{"formula": "rubidium nickel oxide RbNiO2", "sg": "I-42d", "case": "(110) slab", "xc": "r2SCAN meta-GGA", "specific surface energy [J m⁻²]": 0.54}
{"formula": "BaCdInBi2", "sg": "R-3m", "case": "(10-14) surface", "xc": "r2SCAN+rVV10", "specific surface energy [J m⁻²]": 0.46}
{"formula": "intermetallic Ta30Ir7Cu3 (001) surface", "sg": "Pmmm", "xc": "r2SCAN meta-GGA", "specific surface energy [J m⁻²]": 2.72}
{"formula": "manganese molybdenum oxide Mn2MoO5", "sg": "I41/amd", "case": "(001) slab", "xc": "r2SCAN meta-GGA", "specific surface energy [J m⁻²]": 0.47}
{"formula": "O3 Sb2 (110) surface", "sg": "Fd-3m", "xc": "r2SCAN meta-GGA", "specific surface energy [J m⁻²]": 0.11}
{"formula": "TeO3", "sg": "R-3c", "case": "(0001) surface", "xc": "r2SCAN meta-GGA", "specific surface energy [J m⁻²]": 1.58}
{"formula": "ordered VCrGa0.5Al0.5 (20-21) surface", "sg": "P3m1", "xc": "r2SCAN meta-GGA", "specific surface energy [J m⁻²]": 2.22}
{"formula": "intermetallic LiBeBi (10-10) surface", "sg": "P63mc", "xc": "r2SCAN+rVV10", "specific surface energy [J m⁻²]": 0.70}